Simulation summary

According to GW (G0W0@r²SCAN), C2BrNO [P-1, triclinic] (on the lattice of C2ClNO) has a calculated lowest direct bandgap of 5.799 eV.
At the r2SCAN level, the iron copper aluminum carbide Fe2CuAlC [P4/mmm, tetragonal] (remark: doubtful; without LO-TO splitting) shows a highest phonon wavenumber at q = 0 (without LO–TO splitting) of 693 cm-1.
At the LDA level, the iron aluminum germanide Fe6AlGe [P4/mmm, tetragonal] shows a net magnetic moment μ of 1.65 Bohr magnetons per atom.
At the rigid-ion Morse (force field) level, inverse spinel TiMg2O4 [Imma, orthorhombic] (+3% biaxial strain in the (010) plane, other dimensions held) shows a strain-induced change in total energy of 19.38 meV per atom and a mean in-plane stress (negative in compression) of 8.697 GPa.
According to HSE06, Nb5CN4 [R-3m, rhombohedral] has a calculated band gap Eg of 0.00 eV.
At the HSEsol level, Zr2Ni12Si7 [P-3] (-3.6% biaxial strain in the (11-20) plane) shows a N(E) within ~0.4 eV of EF of 0.333 states/eV per atom.
At the MACE-MPA-0 (machine-learned potential) level, MgPbMn2Te4 [R3m] (remark: not the ground state) shows a ΔHf of -0.34 eV atom⁻¹.
At the r²SCAN+rVV10 level, GaBNSb [P3m1, trigonal] shows a cell volume per atom of 15.4 Å3/atom.
At the PBEsol level, ordered LaP0.25Sb0.25As0.5 [Cmmm, orthorhombic] shows a cell volume per atom of 29.2 Å3/atom.
According to LDA, the Fe-Zn compound Fe3Zn [I4/mmm, tetragonal] (remark: doubtful: it includes the strain energy of another functional's geometry) has a structural energy difference relative to the Fm-3m form of -12.27 meV per atom.
At the TM level, MgB2GeO6 [R-3] shows a median optical transition energy of 11.65 eV.
According to HSE06, Cu4Hg2SiGeS4Se4 [P1] (-0.8% biaxial strain in the (010) plane) has a cell volume per atom of 21.2 Å3/atom.
At the HSE06 level, ordered ZnSe0.125Te0.875 [Pmm2, orthorhombic] (+2.4% shear strain between [100] and [001]) (remark: doubtful) shows an Im(ñ) at 589 nm of 0.022 and an Im(ñ) at 193 nm of 2.211.
According to HSE06, the Nb-Ru-Ti compound Nb2RuTi3 [P6_3/mmc, hexagonal] has a N(E) within ~0.4 eV of EF of 0.578 states/eV per atom, a GH of 78.32 GPa, a Young's modulus E in the Hill approximation of 204.3 GPa, an elastic constant C11 of 278.9 GPa, an elastic constant C12 of 101.0 GPa and an elastic constant C13 of 128.5 GPa.
According to optB88-vdW, the Ti-Pt-Sn compound TiPt6Sn [P4/mmm, tetragonal] has a ΔHf of -0.62 eV atom⁻¹.
According to PET-MAD-S 1.6 (machine-learned potential), the Au-Cu-Sn compound AuCu5Sn6 [C2/m, monoclinic] has a cell volume per atom of 19.4 Å3/atom.
According to SevenNet-l3i5 (machine-learned potential), the niobium tungsten nickel germanide NbW3Ni4Ge4 [Pm, monoclinic] (+1.5% biaxial strain in the (001) plane, other dimensions held) has a strain-induced change in total energy of 7.442 meV per atom and a mean in-plane stress (negative in compression) of 5.529 GPa.
At the HSEsol level, BeSiAs2 [Amm2, orthorhombic] shows a calculated band gap Eg of 0.48 eV.
According to r²SCAN+D3(BJ), NbSCl2 [C2] has a cell volume per atom of 23.2 Å3/atom.
According to GW (G0W0@r²SCAN), coesite (SiO2) (+1% biaxial strain in the (100) plane) has an absorption edge at α = 10 μm⁻¹ of 10.58 eV, a reflectance R at λ = 589 nm of 4.051 %, a 589 nm refractive index of 1.504, an Im(ñ) at 589 nm of 0.000, a 193 nm refractive index of 1.575 and an Im(ñ) at 193 nm of 0.000. Experiment gives unstrained SiO2 (coesite, C2/c) a refractive index of 1.59 (mean of principal indices).
At the HSE06 level, the Hf-Fe-Rh-In compound HfFeRhIn [F-43m, cubic] (remark: doubtful) shows a calculated band gap Eg of 0.58 eV.
According to r2SCAN, the vanadium boride V2B [I4/mcm, tetragonal] has a cell volume per atom of 10.4 Å3/atom.
According to r2SCAN, the V-Mn-Co-Ga compound VMnCo4Ga2 [R-3m, rhombohedral] (+3% biaxial strain in the (0001) plane) has a cell volume per atom of 12.2 Å3/atom.
At the LDA level, Fe7Cr6 [R-3m] (+2% biaxial strain in the (0001) plane) shows a net magnetic moment μ of 0.17 Bohr magnetons per atom.